DFT results

We ran LAK with a full core hole on r²SCAN geometries on an O atom (neighbours In at 2.08 Å (which has 6 O), In at 2.11 Å (6 O), In at 2.16 Å (5 O)) in a-InZnO (In:Zn = 1:1) (undefected host, quenched structure no. 7, broadening width 1 eV, energies corrected to reproduce the experimental peak in ZnO) (remark: such values missed their lab check; a learned potential made the glass) and found that its E_peak (O K-edge XAS, peak 5 of 5) is 545.2 eV. We ran harmonic transition-state theory on r²SCAN+rVV10//rev-vdW-DF2 on CH2C(CH2)NH* → CH2C(CH2)N* + H* on the Ni/Si-terminated NiSi(010) surface (lattice parameters b < a < c) (remark: the same calculation in rev-vdW-DF2 missed its lab check on barriers) and found that its log10(k1/s⁻¹), forward step, T = 200 °C is 1.3, its log10(k1/s⁻¹), forward step, T = 300 °C is 3.3, its log10(k1/s⁻¹), forward step, T = 400 °C is 4.8 and its log10 of the backward rate constant in site⁻¹ s⁻¹ at 300 °C and unit coverages is 2.9. We ran optB88-vdW//rev-vdW-DF2 on CH3CHCH3 adsorbed on Al-terminated NiAl(100) (remark: the same calculation in rev-vdW-DF2 missed its lab check) and found that its E_f (vs. CH4(g), H2(g)) is 0.95 eV. We ran harmonic transition-state theory on RPBE//rev-vdW-DF2 on the reaction Ru(tmm)(CO)3* → Ru(CH2C(CH)CH2)(CO)3* + H* on Al-terminated RuAl(100) precovered with 16.1 H per nm² (1.61 nm² cell, tmm: trimethylenemethane) (remark: may be too fast, as any rise to the separated fragments isn't counted) and found that its log10(k1/s⁻¹), forward step, T = 200 °C is 1.9, its log10(k1/s⁻¹), forward step, T = 300 °C is 3.9 and its log10(k1/s⁻¹), forward step, T = 400 °C is 5.3. We ran optB88-vdW on rev-vdW-DF2 geometries on an ordered monolayer of the carboxylic acid C11H5F17O2 (R-COOH → RCOO* + H*, R = 1H,1H,2H,2H-perfluorodecyl, H* on a surface anion) on clean alpha-Al2O3 (1-102) (Γ = 2.74 molecules nm⁻², 2/cell) (remark: this kind of calculation missed its lab check; such changes were mostly too negative) and found that its Φ_coated − Φ_uncoated (step in E_vac at zero band bending) is -0.34 eV. When MoO2Br2(ads) → MoO2Br(ads) + Br(ads) on Mo(321) at a Br precoverage of 6.3 nm⁻² (A = 1.11 nm²) is calculated with harmonic transition-state theory on rev-vdW-DF2 (remark: this method missed its lab check on clean surfaces' barriers; the saddle has no imaginary mode on a rigid slab; the layer rearranges into a higher form than its reference, and a lower one may exist; may be too fast, as any rise to the separated fragments isn't counted), the log10(sr) at 300 °C, with sr the reactive sticking coefficient without blocking by the layer is 0.0. When a Pt-for-Ga substitution in beta-Ga2O3 (charge 0, spin 1/2, on the Ga site with 6 O at a mean 2.00 Å, about C1 symmetry, nucleus: Ga with 6 O at 1.94 to 2.06 Å, 3.1 Å from the atom with the most spin) is calculated with DD-PBE0 on HSE06 geometries (remark: the isotropic part lacks core polarization), the isotropic hf interaction constant a of ⁶⁹Ga is -15.0 MHz and the axial hyperfine coupling constant b of ⁶⁹Ga (with A∥ = a + 2b) is 0.45 MHz. When the reaction Al(Me-amd)Cl2* → AlCl2* + Me-amd* on Al/Cu-terminated θ-CuAl2(101) (Me-amd: N,N'-dimethylacetamidinate) is calculated with r²SCAN+rVV10//rev-vdW-DF2 (remark: this method puts whole depositions too far uphill), the reaction energy with each species adsorbed separately is 0.60 eV. When an ordered monolayer of the thiol C11H22S (R-SH → RS* + H*, R = undec-10-enyl, H* on a surface anion) on bare rutile SnO2(110) (Γ = 4.66 molecules nm⁻², 2/cell) is calculated with r²SCAN+rVV10 on rev-vdW-DF2 geometries (remark: this kind of calculation missed its lab check; sensitive to the slab's thickness; such changes were mostly too negative; may be far off, as the layer closes the slab's gap), the Φ_coated − Φ_uncoated (step in E_vac at zero band bending) is -2.02 eV. When Si on Al's site next to a vacancy of N in wurtzite AlN (space group P63mc) (net spin 0 μB at charge -2 and 1 μB at charge -3) is calculated with hybrid DFT (HSE06) (remark: one charge is never the lowest (negative U); such values missed their lab check), the relaxation energy in charge state -2, from the equilibrium geometry of charge state -3 is 1.06 eV and the relaxation energy in charge state -3, from the equilibrium geometry of charge state -2 is 1.11 eV. When the ligand transfer F* + Ga(CH3)3 → CH3* + GaF(CH3)2, which hands CH3 to a top Hf atom (originally bonded to 5 F and 1 O) on a-HfO2 surface, F surface density 6.7 nm⁻² (cell area 1.19 nm²) is calculated with transition-state theory on rev-vdW-DF2//r²SCAN+rVV10 (remark: r2SCAN+rVV10 missed its lab check on barriers; a higher saddle may lie on the way; a lower path may exist; one patch of a glass that a learned potential made; the barrier may be largely the molecule's release from another site; the products lie above the transition state; the saddle may be that of another motion; the surface is metastable, as it has a lower form), the log10(rate/s⁻¹) per free site, from the gas at 1 Torr and 150 °C is -9.2, the log10(rate/s⁻¹) per free site, from the gas at 1 Torr and 250 °C is -7.4, the log10(rate/s⁻¹) per free site, from the gas at 1 Torr and 350 °C is -6.1, the log10(k/s⁻¹) from the adsorbed state at 150 °C is -2.9, the log10(k/s⁻¹) from the adsorbed state at 250 °C is 0.4 and the log10(k/s⁻¹) from the adsorbed state at 350 °C is 2.6. We ran r²SCAN+rVV10 on the etch step (*N)(*O)2Si(NH2) + HCl(g) → (*O)2SiCl(NH2) + *NH (HCl breaking the Si-N back bond) on a-Si2N2O slab carrying 1.7 NH2, 3.4 OH and 3.4 NH per nm² of surface (site: Si, initial bonds: O 1.63 Å, O 1.64 Å, N 1.71 Å, N 1.72 Å, bond broken: 1.72 Å, cell area: 1.18 nm²) (remark: a proton is already shared or passed in the adsorbed state; one patch of a glass that a learned potential made; one site of one small amorphous model; the surface is metastable, as it has a lower form) and found that its ΔZPE‡ (relative to the adsorbed state) is -0.12 eV and its zero-point contribution to the adsorption energy of the reactant is 0.13 eV. We ran LAK on r²SCAN geometries on a Ga atom (bonded to 5 O; 3.81 Å from the defect) at an O vacancy holding one H (charge -1; as H on metal; the missing O was bonded to 3 Ga; nearest metals Ga at 1.4 Å, Ga at 1.9 Å, Ga at 2.0 Å, Ga at 3.2 Å and Ga at 3.5 Å) in a-InGaO (In:Ga = 1:5) (remark: such values missed their lab check; a learned potential made the glass; metals trap two of the electrons, and in HSE06 such forms are almost never as stable as charge +1) and found that its ⁷¹Ga C_Q is 18.6 MHz. We ran DFT (r2SCAN) on a Zn atom (bonded to 4 O at 1.89 to 2.00 Å) in amorphous indium gallium zinc oxide with an atomic ratio of In:Ga:Zn = 1:1:2 (quenched sample no. 8, free of defects) (remark: such values missed their lab check; a learned potential made the glass) and found that its ⁶⁷Zn quadrupolar coupling constant C_Q is -17.9 MHz and its quadrupole asymmetry parameter η is 0.46. We ran DFT (r2SCAN) on a N-for-O substitution in Hf1 O4 Zr1 (space group Pc, #7) (at an O site coordinated by 2 Hf and 2 Zr (mean distance 2.19 Å), magnetic moment 1 μB in charge state 0 and 0 μB in charge state -1, metastable configuration in charge state 0) (remark: one charge is never the lowest (negative U); such values missed their lab check) and found that its relaxation energy in charge state 0, from the equilibrium geometry of charge state -1 is 0.93 eV, its electron–phonon coupling strength (Huang–Rhys factor) in charge state 0, from the geometry of charge state -1 is 27, its energy of the effective phonon mode at charge 0, 1D configuration coordinate for the 0/-1 transition is 27 meV, its relaxation energy in charge state -1, from the equilibrium geometry of charge state 0 is 1.15 eV, its electron–phonon coupling strength (Huang–Rhys factor) in charge state -1, from the geometry of charge state 0 is 32 and its energy of the effective phonon mode at charge -1, 1D configuration coordinate for the 0/-1 transition is 31 meV. We ran hybrid DFT (HSE06) on a Si-site vacancy near SiO2 on Si(001), model #3 (4.9 Å into the Si from interface 1, at a site bonded to 4 Si) (remark: one site in one model) and found that its net magnetic moment (spin only) in charge state -2 is 0.00 Bohr magnetons and its nearest Si–Si spacing across the vacancy for q = -2 is 2.46 Å.